Calculated properties

amorphous Ga-Zn oxide (Ga:Zn = 1:2), O atom (bonded to 2 Ga and 1 Zn; 3.20 Å from the defect) at an O vacancy with one H 2.8 Å away (charge -1; as H on metal; the missing O was bonded to 3 Ga; the metals nearest to the vacant site are Ga at 1.5 Å, Ga at 1.6 Å, Ga at 2.5 Å, Zn at 3.3 Å and Zn at 3.7 Å) by DFT (r2SCAN) (remark: such values missed their lab check; a learned potential made the glass; metals trap two of the electrons, and in HSE06 such forms are almost never as stable as charge +1) -> ¹⁷O quadrupolar coupling constant C_Q 5.83 MHz, EFG asymmetry parameter η 0.56
amorphous In-Ga-Zn oxide (In:Ga:Zn = 5:1:3), O atom (bonded to 2 In and 2 Zn; 2.43 Å from the defect) at interstitial H (charge +1; as a hydroxyl; nearest metals Zn at 2.4 Å, Ga at 2.4 Å, In at 2.4 Å, In at 2.5 Å and Zn at 2.6 Å) by LAK on r2SCAN geometries (remark: such values missed their lab check; a learned potential made the glass) -> ¹⁷O quadrupolar coupling constant C_Q 5.03 MHz
amorphous In-Zn-O with In:Zn = 1:5, O atom (bonded to 4 Zn; 3.67 Å from the defect) at an O vacancy holding one H (charge +1; as H on metal; the missing O was bonded to 1 In and 3 Zn; nearest metals In at 2.0 Å, Zn at 2.1 Å, Zn at 2.3 Å, Zn at 3.1 Å and Zn at 3.2 Å) by DFT (r2SCAN) (remark: such values missed their lab check; a learned potential made the glass) -> ¹⁷O quadrupolar coupling constant C_Q -2.11 MHz, EFG asymmetry parameter η 0.60
amorphous In-Ga-O with In:Ga = 1:2, O atom (bonded to 2 In and 1 Ga; 3.12 Å from the defect) at interstitial H (charge -1; as a hydroxyl; nearest metals Ga at 2.3 Å, Ga at 2.5 Å, Ga at 2.5 Å, Ga at 2.6 Å and In at 3.0 Å) by HSE06 on r2SCAN geometries (remark: such values missed their lab check; a learned potential made the glass; metals trap two of the electrons, and in HSE06 such forms are almost never as stable as charge +1; includes a lasting rearrangement of the glass) -> ¹⁷O quadrupolar coupling constant C_Q 4.19 MHz
amorphous phase of In-Ga-Zn-O with 5:1:6 cation stoichiometry, O atom (bonded to 1 In, 1 Ga and 2 Zn; 2.96 Å from the defect) at interstitial H (charge +1; as a hydroxyl; nearest metals In at 2.4 Å, Zn at 2.5 Å, In at 2.6 Å, In at 2.7 Å and In at 3.0 Å) by LAK on r2SCAN geometries (remark: such values missed their lab check; a learned potential made the glass) -> ¹⁷O quadrupolar coupling constant C_Q -1.92 MHz
amorphous In-Ga-Zn oxide (In:Ga:Zn = 10:1:1), O atom (bonded to 4 In at 2.07 to 2.27 Å), defect-free, quenched sample 7 by DFT (r2SCAN) (remark: such values missed their lab check; a learned potential made the glass) -> ¹⁷O quadrupolar coupling constant C_Q 2.18 MHz, EFG asymmetry parameter η 0.50
amorphous In-Ga-Zn oxide (In:Ga:Zn = 1:3:2), O atom (bonded to 1 In, 1 Ga and 1 Zn; 3.81 Å from the defect) at an O vacancy (charge 0; the missing O was bonded to 2 Ga and 1 Zn; nearest metals Ga at 1.5 Å, Ga at 1.5 Å, Zn at 2.0 Å, Ga at 2.9 Å and Zn at 3.5 Å) by DFT (r2SCAN) (remark: such values missed their lab check; a learned potential made the glass) -> ¹⁷O quadrupolar coupling constant C_Q 4.88 MHz, EFG asymmetry parameter η 0.33
amorphous In-Ga oxide (In:Ga = 3:1), O atom (bonded to 4 In; to 3 In without the defect; 3.42 Å from the defect) at interstitial H (charge -1; as H on metal; nearest metals In at 1.9 Å, In at 1.9 Å, In at 2.4 Å, In at 3.1 Å and In at 3.2 Å) by DFT (r2SCAN) (remark: such values missed their lab check; a learned potential made the glass; usually not the lowest form at this charge) -> ¹⁷O quadrupolar coupling constant C_Q 3.40 MHz, EFG asymmetry parameter η 0.74
amorphous In-Zn-O with In:Zn = 1:2, O atom (bonded to 3 Zn; to 1 In and 3 Zn without the defect; 3.13 Å from the defect) at interstitial H (charge -1; as H on metal; nearest metals Zn at 1.6 Å, Zn at 1.7 Å, Zn at 3.2 Å, Zn at 3.2 Å and Zn at 3.2 Å) by LAK on r2SCAN geometries (remark: such values missed their lab check; a learned potential made the glass; usually not the lowest form at this charge) -> ¹⁷O quadrupolar coupling constant C_Q 3.67 MHz
amorphous In-Zn-O with In:Zn = 5:1, O atom (bonded to 3 In and 1 Zn at 1.97 to 2.29 Å), pristine, quenched model 5 by DFT (r2SCAN) (remark: such values missed their lab check; a learned potential made the glass) -> ¹⁷O quadrupolar coupling constant C_Q 0.90 MHz, EFG asymmetry parameter η 0.81
amorphous In-Ga-O with In:Ga = 1:5, O atom (bonded to 3 Ga; 3.46 Å from the defect) at an O vacancy (charge +2; the missing O was bonded to 3 Ga; nearest metals Ga at 1.7 Å, Ga at 2.1 Å, Ga at 2.2 Å, Ga at 2.5 Å and Ga at 3.3 Å) by HSE06 on r2SCAN geometries (remark: such values missed their lab check; a learned potential made the glass) -> ¹⁷O quadrupolar coupling constant C_Q 6.36 MHz
amorphous InGaZnO4, O atom (bonded to 1 In, 1 Ga and 1 Zn; to 1 In, 1 Ga and 2 Zn without the defect; 3.57 Å from the defect) at an O vacancy holding two H (charge 0; as one H on metal and a hydroxyl; the missing O was bonded to 3 In; nearest metals In at 2.0 Å, In at 2.2 Å, In at 2.3 Å, Zn at 3.0 Å and In at 3.2 Å) by DFT (r2SCAN) (remark: such values missed their lab check; a learned potential made the glass; includes a lasting rearrangement of the glass) -> ¹⁷O quadrupolar coupling constant C_Q 5.57 MHz, EFG asymmetry parameter η 0.72
amorphous Ga-Zn-O with Ga:Zn = 2:1, O atom (bonded to 3 Ga; 2.25 Å from the defect) at interstitial H (charge -1; as a hydroxyl; nearest metals Ga at 2.4 Å, Zn at 2.5 Å, Zn at 2.7 Å, Ga at 3.2 Å and Ga at 3.2 Å) by HSE06 on r2SCAN geometries (remark: such values missed their lab check; a learned potential made the glass; metals trap two of the electrons) -> ¹⁷O quadrupolar coupling constant C_Q 6.01 MHz
amorphous-phase Ga2O3, O atom (bonded to 3 Ga; 3.21 Å from the defect) at an O vacancy (charge +2; the missing O was bonded to 4 Ga; nearest metals Ga at 2.1 Å, Ga at 2.1 Å, Ga at 2.3 Å, Ga at 2.4 Å and Ga at 3.1 Å) by DFT (r2SCAN) (remark: such values missed their lab check; a learned potential made the glass) -> ¹⁷O quadrupolar coupling constant C_Q 6.74 MHz, EFG asymmetry parameter η 0.26
amorphous phase of In-Ga-Zn-O with 2:3:1 cation stoichiometry, O atom (neighbours Ga at 1.84 Å (which has 4 O), Ga at 1.86 Å (4 O), In at 2.14 Å (5 O); 2.4 Å from the defect) at interstitial H (charge -1; as H on metal; nearest metals Ga at 1.9 Å, In at 1.9 Å, Ga at 3.0 Å, Ga at 3.2 Å and Ga at 3.3 Å) by DFT (r2SCAN) (remark: such values missed their lab check; a learned potential made the glass; usually not the lowest form at this charge) -> ¹⁷O quadrupolar coupling constant C_Q 5.54 MHz, EFG asymmetry parameter η 0.40
amorphous Ga-Zn oxide (Ga:Zn = 1:5), O atom (of a hydroxyl; neighbours Zn at 1.94 Å (which has 4 O), Zn at 2.02 Å (4 O), Zn at 2.12 Å (4 O); H at 0.975 Å; 0.97 Å from the defect) at an O vacancy holding two H (charge +2; as one H on metal and a hydroxyl; the missing O was bonded to 1 Ga and 3 Zn; nearest metals Ga at 1.7 Å, Zn at 2.1 Å, Zn at 2.1 Å, Zn at 2.3 Å and Zn at 3.4 Å) by DFT (r2SCAN) (remark: such values missed their lab check; a learned potential made the glass) -> ¹⁷O quadrupolar coupling constant C_Q -6.10 MHz, EFG asymmetry parameter η 0.44
amorphous Ga-Zn-O with Ga:Zn = 1:1, O atom (bonded to 1 Ga and 3 Zn; 3.59 Å from the defect) at an O vacancy (charge +2; the missing O was bonded to 2 Ga and 1 Zn; nearest metals Zn at 1.6 Å, Ga at 2.2 Å, Ga at 2.6 Å, Zn at 3.2 Å and Ga at 3.3 Å) by LAK on r2SCAN geometries (remark: such values missed their lab check; a learned potential made the glass; includes a lasting rearrangement of the glass; the sign means little, as η is near 1) -> ¹⁷O quadrupolar coupling constant C_Q -1.81 MHz
amorphous phase of In-Ga-Zn-O with 3:2:1 cation stoichiometry, O atom (bonded to 4 In; 2.83 Å from the defect) at an O vacancy holding one H (charge +1; as H on metal; the missing O was bonded to 3 In; nearest metals In at 2.0 Å, In at 2.5 Å, In at 3.2 Å, In at 3.3 Å and Ga at 3.5 Å) by LAK on r2SCAN geometries (remark: such values missed their lab check; a learned potential made the glass) -> ¹⁷O quadrupolar coupling constant C_Q -2.45 MHz
amorphous In-Ga-Zn oxide (In:Ga:Zn = 1:3:6), O atom (bonded to 2 Ga and 2 Zn; 3.70 Å from the defect) at an O vacancy (charge +2; the missing O was bonded to 1 Ga and 3 Zn; nearest metals Zn at 2.0 Å, Zn at 2.5 Å, Zn at 2.8 Å, Zn at 2.8 Å and Ga at 3.0 Å) by HSE06 on r2SCAN geometries (remark: such values missed their lab check; a learned potential made the glass; includes a lasting rearrangement of the glass) -> ¹⁷O quadrupolar coupling constant C_Q 1.09 MHz
amorphous phase of In-Ga-Zn-O with 1:2:1 cation stoichiometry, O atom (bonded to 1 In, 1 Ga and 1 Zn; 3.66 Å from the defect) at interstitial H (charge -1; as a hydroxyl; nearest metals Ga at 2.4 Å, Zn at 2.6 Å, In at 3.0 Å, Ga at 3.1 Å and Ga at 3.5 Å) by HSE06 on r2SCAN geometries (remark: such values missed their lab check; a learned potential made the glass; it may ionize in a larger cell; metals trap two of the electrons, and in HSE06 such forms are almost never as stable as charge +1) -> ¹⁷O quadrupolar coupling constant C_Q 4.92 MHz
amorphous In-Ga-O with In:Ga = 2:1, O atom (bonded to 4 In; 3.71 Å from the defect) at an O vacancy holding one H (charge +1; as H on metal; the missing O was bonded to 2 In and 1 Ga; nearest metals Ga at 1.9 Å, In at 2.1 Å, In at 2.2 Å, In at 3.4 Å and In at 3.6 Å) by DFT (r2SCAN) (remark: such values missed their lab check; a learned potential made the glass) -> ¹⁷O quadrupolar coupling constant C_Q 2.62 MHz, EFG asymmetry parameter η 0.71
amorphous phase of In-Ga-Zn-O with 2:1:2 cation stoichiometry, O atom (bonded to 2 Ga and 1 Zn at 1.84 to 1.93 Å), pristine, quenched model 6 by DFT (r2SCAN) (remark: such values missed their lab check; a learned potential made the glass) -> ¹⁷O quadrupolar coupling constant C_Q 4.69 MHz, EFG asymmetry parameter η 0.42
amorphous In-Zn-O with In:Zn = 1:3, O atom (bonded to 4 Zn; 3.37 Å from the defect) at an O vacancy holding one H (charge -1; as H on metal; the missing O was bonded to 2 In and 2 Zn; nearest metals Zn at 2.1 Å, In at 2.2 Å, In at 2.3 Å, Zn at 2.8 Å and Zn at 3.0 Å) by DFT (r2SCAN) (remark: such values missed their lab check; a learned potential made the glass; it may ionize in a larger cell; metals trap two of the electrons, and in HSE06 such forms are almost never as stable as charge +1; the sign means little, as η is near 1) -> ¹⁷O quadrupolar coupling constant C_Q -1.18 MHz, EFG asymmetry parameter η 0.91
amorphous phase of In-Ga-Zn-O with 3:1:1 cation stoichiometry, O atom (bonded to 4 In; 3.23 Å from the defect) at an O vacancy with one H 2.9 Å away (charge -1; as H on metal; the missing O was bonded to 2 In, 1 Ga and 1 Zn; the metals nearest to the vacant site are In at 1.4 Å, Ga at 1.7 Å, In at 2.5 Å, Zn at 2.5 Å and In at 3.6 Å) by HSE06 on r2SCAN geometries (remark: such values missed their lab check; a learned potential made the glass; metals trap two of the electrons, and in HSE06 such forms are almost never as stable as charge +1) -> ¹⁷O quadrupolar coupling constant C_Q 5.30 MHz